{"formula": "Ga dangling bond (backed by two As and one O) with Si in place of the Ga near the interface of Al2O3 on cation-terminated In0.5Ga0.5As(001)", "case": "0.4 Å into In₀.₅Ga₀.₅As from interface 1 (cation-terminated top (001) face of In₀.₅Ga₀.₅As, in contact with Al₂O₃)", "xc": "hybrid DFT (HSE06)", "remark": "one site in one model; one charge is only metastable; a nearby site is lower; a lower state of another sort isn't counted; this method missed its lab check", "ε(0/-2) − E_VBM, In₀.₅Ga₀.₅As [eV]": 1.46}